First-principles data

PBEsol predicts that In2GaTe2Se (P-3m1) (-1.5% biaxial strain in the (11-20) plane) (remark: doubtful) has a mean density of states in a window of roughly ±0.2 eV centred on EF of 0.397 states/eV per atom.

PBEsol gives Sc4PdNi2Cu (R-3m) ([0001], [1-100] shear strain component = +4.5%) (remark: without LO-TO splitting) a highest phonon wavenumber at q = 0 (without LO–TO splitting) of 273 cm-1.